| formula | symmetry | case | theory | remark | surface energy γ [J m⁻²] |
|---|---|---|---|---|---|
| (001)-oriented PtNbSi surface | Pnma | t_film = 11.0 Å | r2SCAN+rVV10 | doubtful: it includes the strain energy of another functional's geometry | 2.61 |
| Fe3Ni | R-3m | (0001) surface, 4.8 Å film | r2SCAN+rVV10 | - | 2.98 |
| UCo | I213 | (110) surface, 8.8 Å film | PBEsol+SOC | doubtful | 2.23 |
| (100)-oriented Ga3In surface | I4/mmm | t_film = 4.1 Å | DFT (PBEsol) | - | 0.68 |
| (110)-oriented Sn2In3Ni5 surface | Cmcm | t_film = 7.9 Å | DFT (r2SCAN) | - | 1.37 |
| (110)-oriented chalcopyrite CdSiSb2 surface | - | t_film = 6.7 Å | PET-OMat-S+D3(BJ) (machine-learned potential) | - | 0.57 |
| (100)-oriented Ga2SbS4 surface | I4/m | t_film = 10.8 Å | rev-vdW-DF2 | doubtful: it includes the strain energy of another functional's geometry | 0.33 |
| Hf5RhSb2 | I4/mcm | (100) surface, 10.9 Å film | r2SCAN+D3(BJ) | doubtful: it includes the strain energy of another functional's geometry | 1.65 |
| (100)-oriented InSr2As2 surface | Cmc21 | t_film = 6.5 Å | DFT (PBEsol) | - | 0.61 |
| (110)-oriented ScY2Mg surface | P4/mmm | t_film = 9.9 Å | optPBE-vdW | - | 1.03 |
| (11-20)-oriented Ni3Ba surface | R-3m | t_film = 12.2 Å | PET-OMat-S (machine-learned potential) | - | 1.06 |
| (11-20)-oriented Zn2HgS3 surface | P3m1 | t_film = 7.8 Å | DFT (PBEsol) | - | 0.35 |
| (001)-oriented PtPu surface | Cmcm | t_film = 17.0 Å | DFT (LDA) | doubtful: it includes the strain energy of another functional's geometry | 1.56 |
| MgCd3SeTe3 | P3m1 | (11-20) surface, 9.0 Å film | DFT (LDA) | doubtful: it includes the strain energy of another functional's geometry | 0.36 |
| (10-10)-oriented Pd5Mo surface | P-62m | t_film = 8.3 Å | N12 | doubtful: it includes the strain energy of another functional's geometry | 1.86 |
| (010)-oriented SnPb2SSe2 surface | Imm2 | t_film = 12.0 Å | DFT (r2SCAN) | - | 0.14 |
| MgHfZn | P4/nmm | (100) surface, 8.0 Å film | r2SCAN+SOC | doubtful: it includes the strain energy of another functional's geometry | 1.48 |
| (001)-oriented IrLaO4 surface | P21/c | t_film = 11.1 Å | BLYP | doubtful: it includes the strain energy of another functional's geometry | 0.76 |
| MgSc3Fe2 | P4/mmm | (110) surface, 8.8 Å film | hybrid DFT (HSE06) | doubtful: it includes the strain energy of another functional's geometry | 0.43 |
| (010)-oriented Ga2In2La3 surface | C2/m | t_film = 8.3 Å | BEEF-vdW | doubtful: it includes the strain energy of another functional's geometry | 0.91 |
| (10-11)-oriented LaMg2As2 surface | P-3m1 | t_film = 10.0 Å | hybrid DFT (HSE06) | doubtful: it includes the strain energy of another functional's geometry | 1.03 |
| Hf5Zn | P4/mmm | (110) surface, 4.4 Å film | MACE-MPA-0 (machine-learned potential) | - | 1.46 |
| (010)-oriented Al3Ga3Sb2PAs3 surface | Cm | t_film = 18.4 Å | DFT (PBEsol) | - | 0.66 |
| palladium monoselenide (PdSe) | R3m | (11-20) face, t_film = 21.2 Å | DFT (r2SCAN) | - | 0.47 |
| (100)-oriented Ti2PbO5 surface | Pmmn | t_film = 7.4 Å | SevenNet-l3i5 (machine-learned potential) | - | 0.57 |
| UTi2O6 | C2/m | (010) surface, 7.5 Å film | DFT (r2SCAN) | doubtful: it includes the strain energy of another functional's geometry | 0.99 |
| TaNi4Al5 | P4/mmm | (110) surface, 4.0 Å film | DFT (PBEsol) | - | 1.94 |
| (010)-oriented Mo5Ti3 surface | C2/m | t_film = 6.7 Å | DFT (PBEsol) | - | 2.68 |
| (0001)-oriented GaCo2Ge2 surface | P-3m1 | t_film = 14.1 Å | WC | doubtful: it includes the strain energy of another functional's geometry | 1.25 |
| (11-20)-oriented AuAgBa2As2 surface | P-6m2 | t_film = 4.5 Å | hybrid DFT (HSE06) | doubtful: it includes the strain energy of another functional's geometry | 0.64 |
| MgNb2Ir2 | P4/mbm | (100) surface, 7.6 Å film | PET-OMat-S (machine-learned potential) | - | 2.31 |
| (100)-oriented CoRh2Cr surface | I4/mmm | t_film = 7.4 Å | PET-OMat-S (machine-learned potential) | - | 2.44 |